First-principles data

Task: estimate the r2SCAN result for Ti13Sn3 in Pm, monoclinic.
Answer: shortest Ti–Ti distance 2.74 Å and shortest Ti–Sn bond length 2.84 Å

Task: estimate the r2SCAN result for VPd5Pt2 in Pbam, orthorhombic.
Answer: shortest Pd–Pt bond length 2.68 Å and shortest V–Pd bond length 2.69 Å

Q: What does r2SCAN give for NbV2Co9 in P4/mmm?
A: The shortest V–Co bond length is 2.44 Å, the shortest Co–Co distance is 2.47 Å and the shortest Nb–Co bond length is 2.53 Å.

Task: estimate the r2SCAN result for PuTc4As2 in Cmmm, orthorhombic.
Answer: shortest Tc–As bond length 2.50 Å and shortest Pu–As bond length 3.16 Å

Task: estimate the r2SCAN result for Sc6Ga2CO in P4/mmm.
Answer: shortest Sc–C bond length 2.20 Å, shortest Sc–O bond length 2.20 Å and shortest Sc–Ga bond length 3.08 Å

Q: What does r²SCAN+rVV10 give for C9H14BrN in P21, monoclinic?
A: The shortest H–N bond length is 1.03 Å, the shortest C–H bond length is 1.08 Å, the shortest C–C distance is 1.39 Å and the shortest H–Br bond length is 2.23 Å.

Q: What does r2SCAN give for Ti4Cr2Ge3C3 in C2/c, monoclinic?
A: The shortest Cr–C bond length is 2.06 Å, the shortest Ti–C bond length is 2.11 Å and the shortest Cr–Ge bond length is 2.63 Å.

Task: estimate the r2SCAN result for Rh2Ir in P-3m1, trigonal.
Answer: shortest Rh–Ir bond length 2.69 Å

Task: estimate the r2SCAN result for Sc4Sb2TeSe in P2/m, monoclinic.
Answer: shortest Sc–Sb bond length 2.85 Å, shortest Sc–Se bond length 2.85 Å and shortest Sc–Te bond length 2.94 Å

Task: estimate the r²SCAN+rVV10 result for Sn4TeSe4 in I4/m, tetragonal.
Answer: shortest Sn–Se bond length 2.81 Å and shortest Sn–Te bond length 2.99 Å

Task: estimate the r2SCAN result for ZnO in P3m1.
Answer: shortest Zn–O bond length 1.97 Å

Task: estimate the r2SCAN result for MgTaNi2 in P4/mmm, tetragonal.
Answer: shortest Ta–Ni bond length 2.64 Å and shortest Mg–Ni bond length 2.65 Å

Q: What does r²SCAN+U give for Na2Cu(CO3)(SO4) in P21/m, monoclinic?
A: The shortest C–O bond length is 1.24 Å, the shortest S–O bond length is 1.46 Å, the shortest Cu–O bond length is 1.98 Å and the shortest Na–O bond length is 2.29 Å.

Task: estimate the r2SCAN result for La2WO6 in P2/c, monoclinic.
Answer: shortest W–O bond length 1.84 Å and shortest La–O bond length 2.36 Å

Q: What does r²SCAN+rVV10 give for Mn2Ga2Se5 in P-3m1, trigonal?
A: The shortest Ga–Se bond length is 2.32 Å and the shortest Mn–Se bond length is 2.62 Å.

Task: estimate the r2SCAN result for FePd4Pt4 in I4/mmm.
Answer: shortest Pt–Pt distance 2.70 Å, shortest Fe–Pd bond length 2.73 Å and shortest Fe–Pt bond length 2.73 Å

Q: What does r²SCAN+rVV10 give for Ta3SeI4Br3 in P3m1, trigonal?
A: The shortest Ta–Se bond length is 2.53 Å, the shortest Ta–Br bond length is 2.56 Å and the shortest Ta–I bond length is 2.89 Å.

Task: estimate the r2SCAN result for V2RuPt in C2/m, monoclinic.
Answer: shortest V–V distance 2.35 Å, shortest V–Ru bond length 2.60 Å and shortest V–Pt bond length 2.64 Å

Q: What does r2SCAN give for BaRhIrGa2 in P4/nmm?
A: The shortest Rh–Ga bond length is 2.52 Å, the shortest Ir–Ga bond length is 2.55 Å and the shortest Ba–Rh bond length is 3.32 Å.

Task: estimate the r2SCAN result for Zr3Tc in Immm.
Answer: shortest Zr–Tc bond length 2.72 Å

Q: What does r2SCAN give for MgGe2Se3 in Immm?
A: The shortest Mg–Se bond length is 2.75 Å and the shortest Ge–Se bond length is 2.78 Å.

Q: What does r2SCAN give for KNaCuP in P21/m, monoclinic?
A: The shortest Cu–P bond length is 2.23 Å, the shortest Na–P bond length is 3.01 Å and the shortest K–Na bond length is 3.20 Å.

Q: What does r2SCAN give for LiCuPu2O2Se2 in P-4m2, tetragonal?
A: The shortest Pu–O bond length is 2.33 Å, the shortest Cu–Se bond length is 2.50 Å and the shortest Li–Se bond length is 2.50 Å.

Task: estimate the r²SCAN+rVV10 result for K6PtAs2 in R-3m, rhombohedral.
Answer: shortest Pt–As bond length 2.51 Å, shortest K–As bond length 3.25 Å and shortest K–K distance 3.35 Å